Task: estimate the the relaxation of a second structure type (r2SCAN) result for ordered Mg$_{0.5}$Hg$_{0.5}$O (R-3m).
Answer: DFT band gap change on transformation to the chalcopyrite structure -1.92 eV and volume change on transformation to the chalcopyrite structure 8.1 %

Task: estimate the the relaxation of a second structure type (r2SCAN) result for LaAgO$_2$ (R-3m).
Answer: DFT band gap change on transformation to the chalcopyrite structure -2.10 eV and volume change on transformation to the chalcopyrite structure -3.6 %

Q: What does the relaxation of a second structure type (r2SCAN) give for ScTiN$_2$ (R-3m)?
A: The DFT band gap change on transformation to the chalcopyrite structure is 0.00 eV and the volume change on transformation to the chalcopyrite structure is 27.5 %.